First-principles data

Q: What does rMS-RPBEl give for La2ScIr4Ga3 (space group C222)?
A: The DOS within ~0.4 eV of EF is 0.539 states/eV per atom.

Task: estimate the mTASK result for Ca2CdO3 (space group P-3m1).
Answer: calculated largest Eg near the Fermi energy 4.037 eV and calculated ε(lowest unoccupied) − ε(highest occupied) 4.037 eV

Task: estimate the rVV10 result for a nanosheet of NiS2 (space group P21/c) (1 layer).
Answer: electron effective mass m* 0.90 m_0

Task: estimate the SevenNet-l3i5 (machine-learned potential) result for CoNiCu4 (space group R-3m).
Answer: elastic constant C11 124.0 GPa, elastic constant C12 110.4 GPa, elastic constant C13 113.0 GPa, elastic constant C33 122.7 GPa and elastic constant C44 -2.50 GPa

Task: estimate the GW (G₀W₀@r²SCAN) result for N-site C in MgHN (space group Ama2) (1 in 16).
Answer: calculated ε(lowest unoccupied) − ε(highest occupied) 2.427 eV

Task: estimate the MS-PBEl result for the (100) facet of Cu2SiSSe2 (space group Cmc21) (11.4 Å film).
Answer: ionization potential 4.89 eV

Task: estimate the SevenNet-l3i5 (machine-learned potential) result for Fe4PdNi5 (space group Pmmm).
Answer: heat of formation -0.08 eV per atom

Task: estimate the M06-SX result for Ag3PTe4 (space group Pmn21).
Answer: calculated VBM–CBM gap 0.82 eV

Task: estimate the PBEsol+DMFT result for the (001) facet of WCr2 (space group I4/mmm) (17.6 Å film).
Answer: max. long-lived d moment (PM state) 1.882 Bohr magnetons, max. instantaneous d moment 2.733 Bohr magnetons and ratio of the quasiparticle effective mass to the band mass 2.392

Q: What does B3LYP give for Ge-site Rh (site 2 of 2) in GeSe2 (space group Fdd2) (1 in 12)?
A: The calculated largest Eg near the Fermi energy is 1.442 eV, the calculated ε(lowest unoccupied) − ε(highest occupied) is 1.442 eV, the total magnetization of the cell is 1 Bohr magnetons and the largest atomic spin magnetic moment is 0.416 Bohr magnetons.
In experiments on undoped GeSe2 (amorphous, glass), the optical gap is 2.24 eV (approximate).

Q: What does r²SCAN give for a neutral missing Li atom (site 5 of 5) in Li3VF6 (space group C2/c) (60-atom cell)?
A: The calculated largest Eg near the Fermi energy is 0.910 eV and the calculated ε(lowest unoccupied) − ε(highest occupied) is 0.000 eV.

Task: estimate the r²SCAN result for the (100) facet of In4GaTe5 (space group Immm) (8.6 Å film).
Answer: avg. NN distance rNN 2.918 Å, extent of the slab's atomic coordinates along the surface normal 8.122 Å and min. internuclear distance 2.820 Å

Q: What does r²SCAN give for the (110) facet of TiCo2Al3 (space group P4/mmm) (9.9 Å film)?
A: The avg. NN distance rNN is 2.466 Å, the extent of the slab's atomic coordinates along the surface normal is 8.149 Å and the min. internuclear distance is 2.369 Å.

Task: estimate the PBEsol result for VZrCN (space group R-3m).
Answer: heat of formation -1.06 eV per atom

Task: estimate the LDA (VWN) result for Ti-site Y in TiRh3 (space group Pm-3m) (25% Y).
Answer: DOS within ~0.4 eV of EF 0.952 states/eV per atom

Q: What does PBEsol give for Co6Al5Ge (space group Cmmm)?
A: The DOS within ~0.4 eV of EF is 0.550 states/eV per atom, the DOS spin polarization near EF is 18.52 %, the G_Hill is 82.51 GPa, the Young's modulus E in the Hill approximation is 216.8 GPa, the largest atomic spin magnetic moment is 0.267 Bohr magnetons and the polycrystalline Poisson's ratio ν (Hill average) is 0.314.

Task: estimate the PET-OMAD-S (machine-learned potential) result for Ag substituting for Li in LiIrSn4 (space group Fmmm) (1 in 4).
Answer: substitutional energy 1.17 eV

Task: estimate the r²SCAN result for Au substituting for Ge in NbGe2 (space group P3212) (1 in 18).
Answer: DOS within ~0.4 eV of EF 0.323 states/eV per atom

Task: estimate the PBEsol0 result for AlGa3Ge4O14 (space group P1) (remark: doubtful: it includes the strain energy of another functional's geometry).
Answer: mixing enthalpy with respect to C2/c Al2Ge2O7 and C2/c Ga2Ge2O7 1.142 meV atom⁻¹

Task: estimate the r²SCAN result for a neutral missing Zr atom (site 3 of 3) in Zr3Ta5C8 (space group Cm) (48-atom cell, from the pure elements).
Answer: E_form 7.32 eV

Q: What does r²SCAN give for neutral antisite Ta on the Sc sublattice in Ba3Sc2TaO9 (space group P-3m1) (30-atom cell)?
A: The mean radial shift ⟨Δr⟩ of the defect's first neighbours (negative if inward) is -0.097 Å and the displacement d_max of the most displaced host atom is 0.105 Å.

Task: estimate the r²SCAN result for the (100) facet of TiCoGeSi (space group Pmn21) (3.8 Å film).
Answer: avg. NN distance rNN 2.343 Å, extent of the slab's atomic coordinates along the surface normal 2.513 Å and min. internuclear distance 2.263 Å

Task: estimate the HSE06 result for Al-site Cd in Co2AlSi2 (space group P-3m1) (1 in 9).
Answer: substitutional energy 2.87 eV

Task: estimate the PBEsol result for a neutral H self-interstitial in La2H5 (space group I41/amd) (28-atom cell, H-rich).
Answer: E_form -0.50 eV